- ilmenite TiFeO3 (R-3), [1-100]–[0001] shear strain: +6.75%: PBE calculated electronic band gap 0.0 eV
- BiSb3Se6 (R3m), biaxial ε_∥ = -1.5%, (0001) plane: PET-OMat-S+D3(BJ) (machine-learned potential) strain energy 2.761 meV per atom, average in-plane stress (σ_xx + σ_yy)/2 (tensile > 0) -1.062 GPa
- LiCaInF6 (P-31c), in the LiCaGaF6 lattice: PBE0@PBE calculated electronic band gap 8.7 eV
- Ba2ZnH6 (I4/mmm): PET-MAD-S 1.6 (machine-learned potential) minimum optical phonon frequency ω_min at the Γ point (imaginary modes negative) -385.2 cm⁻¹